Calculated properties

According to revPBE, RuCu [P4/mmm] has a V/N of 13 Å³/atom.
According to PBE, Mg5Cd2O7 [I4/mmm] has an electron band mass of 0.26 m₀.
At the RPBE level, α-calcium metal (uniaxial [001] strain of -1%) shows a DOS near E_F (about ±0.2 eV) of 1.317 states/eV per atom, a total energy per atom referenced to zero strain of 0.106 meV per atom and a uniaxial stress (tension positive) of -0.078 GPa.
At the PBE level, BaSnN3 [Pm-3m] (under 1.5 GPa pressure) (remark: without LO-TO splitting) shows an ω_max(Γ) of 624 cm^-1.
At the PBEsol level, a two-dimensional crystal of ordered Mg0.5Cd0.5Cl2 (uniaxial strain ε_yy = +4%, y in-plane and ⊥ shortest lattice vector) shows a total energy per atom referenced to zero strain of 5.167 meV per atom and a uniaxial stress as force per unit width (positive for tension) of 1.187 N/m.
At the r2SCAN level, IrZn [P63/mmc] (with the lattice vectors of IrSn) (remark: doubtful) shows a DOS near E_F (about ±0.2 eV) of 1.280 states/eV per atom and a mean carrier speed at the Fermi energy of 3.323 10⁵ m/s.
At the r2SCAN level, Cd2SnGeAs4 [Aem2] shows an E − E(I-4 ordering) of 37.86 meV per atom.
At the LDA level, cubic perovskite yttrium monoaluminate shows an electron band mass of 0.42 m₀.